Calculated properties

According to DFT (r2SCAN), O$_4$VZr (space group Pc, no. 7) has a mean distance from Zr to its 7 nearest neighbours of 2.151 Å.